{"compound": "Co3Pd2MoSi3", "space_group": "Amm2, orthorhombic", "method": "revTPSS", "electronic density of states near the Fermi level (within about 0.2 eV) [states/eV per atom]": 0.737}
{"compound": "TiZrH2", "space_group": "Pmmm, orthorhombic", "system": "-2% equibiaxial strain in (010)", "method": "PBE", "electronic density of states near the Fermi level (within about 0.2 eV) [states/eV per atom]": 0.615, "Fermi velocity averaged over the Fermi surface [10⁵ m/s]": 2.746, "strain-induced change in total energy [meV/atom]": 6.392, "half-trace of the in-plane stress tensor (compression negative) [GPa]": -4.272}
{"compound": "BTaC2", "space_group": "P3m1, trigonal", "system": "cell parameters taken from BVC2", "method": "r2SCAN", "electronic density of states near the Fermi level (within about 0.2 eV) [states/eV per atom]": 0.343}
{"compound": "MoGe", "space_group": "P6/mmm", "system": "on the lattice of FeGe", "method": "optB88-vdW", "electronic density of states near the Fermi level (within about 0.2 eV) [states/eV per atom]": 0.430}
{"compound": "ReMo3", "space_group": "P4/mmm, tetragonal", "method": "rSCAN", "electronic density of states near the Fermi level (within about 0.2 eV) [states/eV per atom]": 0.808, "Fermi velocity averaged over the Fermi surface [10⁵ m/s]": 5.552}
{"compound": "LaAg2", "space_group": "P6/mmm", "system": "on the lattice of LaCu2", "method": "WC", "electronic density of states near the Fermi level (within about 0.2 eV) [states/eV per atom]": 0.575, "Fermi velocity averaged over the Fermi surface [10⁵ m/s]": 5.734}
{"compound": "WNbS3Te", "space_group": "P3m1, trigonal", "system": "+1.6% equibiaxial strain in (0001)", "method": "rev-vdW-DF2", "electronic density of states near the Fermi level (within about 0.2 eV) [states/eV per atom]": 0.482}
{"compound": "WTiN", "space_group": "P31m, trigonal", "system": "+2.4% equibiaxial strain in (0001)", "method": "r2SCAN", "electronic density of states near the Fermi level (within about 0.2 eV) [states/eV per atom]": 0.441}
{"compound": "ZrHf", "space_group": "Cmmm, orthorhombic", "system": "external pressure of 3 GPa", "method": "PBE", "electronic density of states near the Fermi level (within about 0.2 eV) [states/eV per atom]": 1.578, "Fermi velocity averaged over the Fermi surface [10⁵ m/s]": 3.633}
{"compound": "AlInCo4Fe2", "space_group": "R-3m, rhombohedral", "method": "LDA", "remark": "doubtful", "electronic density of states near the Fermi level (within about 0.2 eV) [states/eV per atom]": 0.325, "spin polarisation near the Fermi level [%]": 28.82}
{"compound": "Ta2H", "space_group": "C2/m, monoclinic", "method": "vdW-DF-cx", "electronic density of states near the Fermi level (within about 0.2 eV) [states/eV per atom]": 0.527, "Fermi velocity averaged over the Fermi surface [10⁵ m/s]": 5.405}
{"compound": "TaP", "space_group": "P-6m2", "system": "at 10 GPa", "method": "PBE", "electronic density of states near the Fermi level (within about 0.2 eV) [states/eV per atom]": 0.138}
{"compound": "TiPtPd2Si4", "space_group": "Pm", "method": "r2SCAN", "electronic density of states near the Fermi level (within about 0.2 eV) [states/eV per atom]": 0.441}
{"compound": "Au", "space_group": "Fm-3m", "system": "+3% biaxial strain in the (001) plane", "method": "r2SCAN", "electronic density of states near the Fermi level (within about 0.2 eV) [states/eV per atom]": 0.272, "Fermi velocity averaged over the Fermi surface [10⁵ m/s]": 14.30}
{"compound": "PtSi", "space_group": "Fm-3m, cubic", "method": "LDA", "electronic density of states near the Fermi level (within about 0.2 eV) [states/eV per atom]": 0.413, "relative energy vs. the Pnma polymorph [meV/atom]": 368.8}
{"compound": "NiTe", "system": "free-standing 2D crystal, biaxially strained in plane by +2.4%", "method": "PW91+SOC", "electronic density of states near the Fermi level (within about 0.2 eV) [states/eV per atom]": 0.916}
{"compound": "T′-phase CuLa2O4", "system": "ε_[110] = +3.6%, uniaxial", "method": "PBEsol", "remark": "doubtful", "electronic density of states near the Fermi level (within about 0.2 eV) [states/eV per atom]": 0.145, "axial stress under uniaxial loading (tensile positive) [GPa]": 8.857}
{"compound": "CuNi2AgAl4", "space_group": "P4/mmm", "method": "PBE", "electronic density of states near the Fermi level (within about 0.2 eV) [states/eV per atom]": 0.226}
{"compound": "Ru2Pt2GeSi3", "space_group": "Pm, monoclinic", "system": "+3% equibiaxial strain in (001)", "method": "revPBE", "remark": "doubtful", "electronic density of states near the Fermi level (within about 0.2 eV) [states/eV per atom]": 0.193}
{"compound": "CaCu5-type YCu5", "space_group": "P6/mmm", "system": "-1.5% biaxial strain in the (0001) plane, other dimensions held", "method": "LDA", "remark": "doubtful: the average over energy may be far from the value at the Fermi level itself, and can even change the other way", "electronic density of states near the Fermi level (within about 0.2 eV) [states/eV per atom]": 0.530}
{"compound": "MoTa", "space_group": "Cmmm, orthorhombic", "method": "optB88-vdW", "electronic density of states near the Fermi level (within about 0.2 eV) [states/eV per atom]": 0.697, "Fermi velocity averaged over the Fermi surface [10⁵ m/s]": 6.741}
{"compound": "Al4ZnPd", "space_group": "I422, tetragonal", "system": "biaxially strained by +2.4% in the (100) plane, cell otherwise fixed", "method": "PBE", "electronic density of states near the Fermi level (within about 0.2 eV) [states/eV per atom]": 0.382, "strain-induced change in total energy [meV/atom]": 11.44, "half-trace of the in-plane stress tensor (compression negative) [GPa]": 4.484}
{"compound": "TaNb2CN2", "space_group": "Imm2", "system": "-3% biaxial strain in the (001) plane", "method": "r2SCAN", "electronic density of states near the Fermi level (within about 0.2 eV) [states/eV per atom]": 0.236, "strain-induced change in total energy [meV/atom]": 39.31, "half-trace of the in-plane stress tensor (compression negative) [GPa]": -19.96}
{"compound": "B2 RhAl", "space_group": "Pm-3m", "method": "PBEsol", "electronic density of states near the Fermi level (within about 0.2 eV) [states/eV per atom]": 0.268, "Fermi velocity averaged over the Fermi surface [10⁵ m/s]": 5.149, "arithmetic mean of the Voigt and Reuss shear moduli [GPa]": 95.88, "aggregate Young's modulus Y (VRH) [GPa]": 249.4, "elastic stiffness c11 [GPa]": 305.0, "elastic stiffness c12 [GPa]": 160.3}